[r2SCAN+SOC] RbIn5Br6 in C2/m: VB spin splitting = 0.00 meV, k-linear spin-splitting coefficient of the valence band = 0.00 eV Å, spin splitting Δ_CB = 0.00 meV, spin-splitting parameter α of the conduction band = 0.00 eV Å
[r2SCAN+SOC] K2CdP2O6 in C2/m: VB spin splitting = 0.00 meV, k-linear spin-splitting coefficient of the valence band = 0.00 eV Å, spin splitting Δ_CB = 0.00 meV, spin-splitting parameter α of the conduction band = 0.00 eV Å
[r2SCAN+SOC] MgAl2Si6O16 in P1: VB spin splitting = 1 meV, spin splitting Δ_CB = 0.00 meV
[r2SCAN+SOC] C14H12Cl2N2 in P2_1/c: VB spin splitting = 0.00 meV, k-linear spin-splitting coefficient of the valence band = 0.00 eV Å, spin splitting Δ_CB = 0.00 meV, spin-splitting parameter α of the conduction band = 0.00 eV Å
[r2SCAN+SOC] In2SnS4 in Pnma: VB spin splitting = 0.00 meV, k-linear spin-splitting coefficient of the valence band = 0.00 eV Å, spin splitting Δ_CB = 0.00 meV, spin-splitting parameter α of the conduction band = 0.00 eV Å
[r2SCAN+SOC] Sr3Al3TaSi2O14 in P321: VB spin splitting = 0.00 meV, spin splitting Δ_CB = 24 meV, spin-splitting parameter α of the conduction band = 0.19 eV Å
[r2SCAN+SOC] Ba5In2Sb6 in Pbam: VB spin splitting = 0.00 meV, k-linear spin-splitting coefficient of the valence band = 0.00 eV Å, spin splitting Δ_CB = 0.00 meV, spin-splitting parameter α of the conduction band = 0.00 eV Å
[r2SCAN+SOC] C6H18Cl2N2O2Zn in P21: VB spin splitting = 0.00 meV, spin splitting Δ_CB = 0.00 meV